First-principles data

alpha-quartz SiO2 (P3221, trigonal), V_Si–H_i, spin magnetic moments of 1 and 0 μB in charge states -2 and -3, respectively, metastable in charge state -3 by r2SCAN (remark: one charge is never the lowest (negative U); an unsure charge correction) -> ΔQ (-2/-3) 12.61 amu^½ Å, largest single-atom relaxation between charge states -2 and -3 1.22 angstrom
monoclinic HfO2 (P21/c), Lu on Hf's site next to a vacancy of O, on the O site with 3 Hf neighbours at a mean 2.08 Å, net spin 0 μB at charge +1 and 1 μB at charge 0, in a metastable form at charge 0 by HISS -> ΔQ (+1/0) 3.68 amu^½ Å, largest single-atom relaxation between charge states +1 and 0 0.27 angstrom